Computed values

Task: estimate the r2SCAN result for alpha-thorium tetrachloride.
Answer: calculated density 4.54 g/cm3, formation energy with respect to competing phases -431 meV atom⁻¹ and cohesive energy of the solid 4.75 eV per atom
Experimentally, it has a density of 4.64 g/cm³ (tetragonal). Experimentally, ThCl4 (I41/amd) has a cohesive energy of 4.75 eV per atom (heats of formation).